Calculated properties

gas-phase reaction AsCl2(NHMe) → AsCl2 + NHMe / a collision-limit estimate on CCSD(T)//PBE0-D3(BJ) (remark: not checked against measurements) / log10 of an upper bound on the high-pressure rate constant in s⁻¹ (200 °C) -11.1 / log10 of an upper bound on the high-pressure rate constant in s⁻¹ (300 °C) -5.9 / log10 of an upper bound on the high-pressure rate constant in s⁻¹ (400 °C) -2.2
gaseous aniline / binary-encounter-Bethe (BEB) theory on Hartree-Fock orbitals with an ωB97M-V threshold (remark: not checked against measurements) / total electron-impact ionization cross section at 50 eV 14.2 Å² / total electron-impact ionization cross section at 70 eV 15.1 Å² / total electron-impact ionization cross section at 100 eV 14.7 Å² / total electron-impact ionization cross section at 200 eV 11.7 Å² / total electron-impact ionization cross section at 500 eV 6.88 Å² / total electron-impact ionization cross section at 1000 eV 4.17 Å²
reduced-density amorphous InGaZnO4 (ρ = 5.24 g cm⁻³), In atom (bonded to 4 O; 3.07 Å from the defect) at an O vacancy holding one H (charge +1; as H on metal; the missing O was bonded to 2 In, 1 Ga and 1 Zn; nearest metals Ga at 1.8 Å, Zn at 2.0 Å, In at 2.5 Å, In at 3.1 Å and In at 3.7 Å) / LAK on r²SCAN geometries (remark: such values missed their lab check, which had only other elements; a learned potential made the glass) / quadrupole coupling C_Q of ¹¹⁵In -175 MHz
reaction C2H2* + O* → CHC* + OH* on the Ru(0001) surface / r²SCAN+rVV10//rev-vdW-DF2 (remark: the same calculation in rev-vdW-DF2 missed its lab check) / activation barrier from the separately adsorbed reactants 1.92 eV
amorphous 1:3:6 indium-gallium-zinc oxide, O atom (neighbours Ga at 1.86 Å (which has 4 O), Zn at 1.92 Å (3 O), Zn at 2.13 Å (4 O), In at 2.29 Å (6 O); 2.5 Å from the defect) at an O vacancy (charge +2; the missing O was bonded to 1 Ga and 3 Zn; nearest metals Zn at 2.2 Å, Ga at 2.5 Å, Zn at 2.6 Å, Zn at 2.7 Å and Zn at 3.4 Å) / r²SCAN (remark: not checked against measurements; a learned potential made the glass; without the cell's charged background, about 0.2 eV higher per unit of positive charge; with the core hole its sign may differ) / initial-state O 1s binding-energy shift (relative to its element's mean in the defect-free film) 0.96 eV / initial-state O 1s binding-energy shift (relative to the same atom without the defect) 0.87 eV
the reaction SiH4* → SiH3* + H* on Mo(110) precovered with 10.7 F per nm², 1.12 nm² cell / RPBE//rev-vdW-DF2 (remark: the layer has a lower arrangement that the search missed; the layer rearranges into a higher form than its reference, and a lower one may exist; the clean surface's value is doubtful; the top lies below the separated reactants or products) / energy of the transition state less that on the clean surface, both relative to the gas 1.20 eV
OH-terminated m-HfO2(-111) (terminal OH: 2.3 nm⁻², bridging OH: 2.3 nm⁻²), N atom (in C4H13HfN2; bonded to 2 C and Hf, and to Hf of the surface) of the adsorbed product of the step O-Hf(NMe2)3* → O-HfH(NMe2)2* + MeN=CH2 (earlier: Hf(NMe2)4 binds at O-H and loses NMe2 as HNMe2), θ = 0.76 nm⁻² / r²SCAN ΔSCF on r²SCAN+rVV10 geometries (remark: not checked against measurements; the product may have lower forms) / core-level N 1s binding-energy shift (relative to N bonded to 2 C and Hf in gaseous Hf(NMe2)4) 0.15 eV / initial-state part of the N 1s shift (relative to N bonded to 2 C and Hf in gaseous Hf(NMe2)4) 1.20 eV / final-state (screening) part of the N 1s shift (relative to N bonded to 2 C and Hf in gaseous Hf(NMe2)4) -1.05 eV
W(110)–amorphous SiO2–W(110) junction with O added at an areal density of 1.8 nm⁻², Si atom (bonded to 2 O at 1.68 to 1.70 Å, 1 Si at 2.39 Å and 2 W at 2.52 to 2.74 Å; 2.0 Å into the amorphous SiO2 from the electrode's outer plane) in a stack / r²SCAN ΔSCF (remark: atoms' shifts narrowly missed their lab check; one small model of the interface; the stack has a lower, rebuilt form; the oxide's binding energies are probably too high) / core-level Si 2p binding energy (from the Fermi level, calibrated to one measured line) 101.08 eV
HCO* on Si-terminated TiSi2(021) (C49 phase, cell with a < c < b) / rev-vdW-DF2 / shortest bond from adsorbate C to surface Si 1.87 Å / shortest bond from adsorbate O to surface Ti 2.08 Å / C-H bond length within the adsorbate 1.11 Å / C-O bond length within the adsorbate 1.26 Å
amorphous 1:3:2 indium-gallium-zinc oxide, O atom (bonded to 1 In, 1 Ga and 1 Zn; 3.24 Å from the defect) at an O vacancy (charge +2; the missing O was bonded to 1 In and 2 Ga; nearest metals Ga at 2.3 Å, In at 2.3 Å, Ga at 2.8 Å, Ga at 3.2 Å and Ga at 3.2 Å) / r²SCAN (remark: such values missed their lab check; a learned potential made the glass) / quadrupole coupling C_Q of ¹⁷O 6.19 MHz / field-gradient asymmetry η 0.62
H at the Σ11 (113)[1-10] symmetric tilt grain boundary in fcc Cu, interstitial solute, areal density 1.18 nm⁻² / PBEsol + Landauer transport (remark: the same calculation in r2SCAN missed its lab check on pure metals' clean boundaries; may not be converged) / specific resistance added to the clean boundary's 0.0179 fΩ m² / specific resistance 0.0829 fΩ m² / mean electron reflection probability 8.61 % / Landauer conductance per area 1.038 ×10¹⁵ S/m²
[CdCl2(H2O)4] species in an aqueous medium, octahedral, spin multiplicity 1 / B3LYP-D4/C-PCM with no outer waters / bond length from Cd to Cl 2.510 Å / shortest bond length from Cd to water 2.442 Å / longest bond length from Cd to water 2.455 Å
4H-SiC (space group P63mc), Zn on Si's site, 4H polytype, charge -1, spin 1/2, on the hexagonal site of Si, about Cs symmetry / r²SCAN on HSE06 geometries / net spin on all the C atoms 0.89 electrons / net spin on all the Si atoms 0.04 electrons / net spin on all the Zn atoms 0.08 electrons
gas-phase reaction Zr(NHMe)(OMe)3 → ZrH(OMe)3 + HN=CH2 / PBE0-D3(BJ) (remark: not checked against measurements) / reaction enthalpy at 298 K 208.3 kJ/mol / reaction entropy at 298 K and 1 bar 146 J/(mol K)
gas-phase dissociative electron attachment e⁻ + PhCF3 → Ph⁻ + CF3, parent molecule: trifluoromethylbenzene / r²SCAN-D4//ωB97X-D3(BJ) (remark: not checked against measurements) / thermochemical threshold energy at 0 K 3.50 eV
FeSi-type ZrSb, after r2SCAN structural relaxation / GGA-PBEsol / ballistic conductance per area (across the (001) plane) 0.399 ×10¹⁵ S/m² / ballistic conductance per area (across the (110) plane) 0.389 ×10¹⁵ S/m² / ballistic conductance per area (across the (111) plane) 0.400 ×10¹⁵ S/m²